With HISS, we obtain for the (1 0 0) face of Cu1 Ga3 Ir4 (I4/mmm) (d$_{slab}$ = 4.2 Å) an electronic density of states near the Fermi level (within about 0.2 eV) of 0.531 states/eV per atom.
Calculations on the (0 0 1) face of trirutile WV$_{2}$O$_{6}$ (d$_{slab}$ = 4.3 Å) with DFT-PBEsol yield a work function of 3.55 eV.
With DFT-PBEsol, we obtain for Hf2Co4Ga3 (C2/m) a V/N of 13.6 Å^3/atom.
Calculations on a (10$\bar{1}$0) slab of Al1 Mg3 Y3 Zn2 (around 13 Å in thickness, indices relative to the ordered structure's axes) with DFT-PBEsol yield an electronic density of states near the Fermi level (within about 0.2 eV) of 0.888 states/eV per atom.
Calculations on Nb substituting for Al in hcp Al (P63/mmc) (3.12% Nb) with DFT-PBEsol (remark: doubtful: the k-mesh, or the interpolation on it, may be too coarse) yield an electronic density of states near the Fermi level (within about 0.4 eV) of 0.384 states/eV per atom.
Calculations on the $\mathrm{Zr_{i}}$[0] defect in Cu2 Ge1 P2 Si1 Zr2 (P$\bar{4}$m2) (simulation box of 32 atoms) with DFT (LDA) yield an electronic density of states near the Fermi level (within about 0.4 eV) of 0.286 states/eV per atom.
Calculations on a neutral H interstitial in SrCa2PbTe4 (P2/m) (32-atom cell) with DFT-HSE06 yield a computed energy separation between the highest filled and lowest empty states of 0.967 eV, a net spin magnetic moment per cell of 1 μ_B and a largest local magnetic moment (spin contribution) of 0.321 μ_B.
With DFT-PBEsol, we obtain for the (0 1 0) face of Ag1 Ba2 In2 (C2/m) (d$_{slab}$ = 10.4 Å) a work function of 2.89 eV.
With DFT-r2SCAN, we obtain for La substituting for Ca in CaPd3Au2 (P6/mmm) (1 in 6) an a of 5.414 Å, a cell parameter along the c axis of 4.502 Å, an average nearest-neighbor distance at the 18-coordinate dopant site of 3.396 Å and a ΔV$_{atom}$/V$_{atom}$ of 0.520 %.
Calculations on the $\mathrm{Va_{O}}$[0] defect (site 2 of 2) in Al1 In2 O6 V1 (R3) (relative to the pure elements, supercell of 40 atoms) with DFT-r2SCAN yield a formation energy of 4.63 eV.
With r2SCAN+rVV10, we obtain for Co9 Mo1 Ta2 (P$\bar{3}$m1) an electronic density of states near the Fermi level (within about 0.4 eV) of 0.781 states/eV per atom.
With PBEsol+DMFT, we obtain for ordered MnBr$_{0.5}$I$_{2.5}$ (Amm2) a largest long-lived d-shell local moment in the paramagnetic state of 4.310 μ_B and a largest instantaneous d-shell magnetic moment of 4.403 μ_B.
Calculations on the (1 0 0) face of Ga2 Ir1 Pd1 Sr1 (P4/nmm) (d$_{slab}$ = 4.3 Å) with DFT (LDA) (remark: doubtful: it includes the strain energy of another functional's geometry) yield a surface energy of 1.20 J/m².
Calculations on ordered InP$_{0.75}$As$_{0.25}$ (P3m1) with RS-DDH yield a computed max. energy gap near E$_{F}$ of 0.915 eV and a computed energy separation between the highest filled and lowest empty states of 0.915 eV.
Calculations on the $\mathrm{Va_{Al}}$[0] defect (next to 4 Ag and 6 Al) in Ag5 Al7 Y1 (C2) (relative to the pure elements, supercell of 26 atoms) with DFT-HSE06 (remark: doubtful: it includes the strain energy of another functional's geometry) yield a formation energy of 0.57 eV.
With PBEsol+D3, we obtain for the $\mathrm{Va_{Se}}$[0] defect (site 4 of 5) in ordered Cd$_{0.4}$Zn$_{0.6}$Se (R3m) (relative to the pure elements, supercell of 40 atoms) (remark: doubtful: it includes the strain energy of another functional's geometry) a formation energy of 2.97 eV.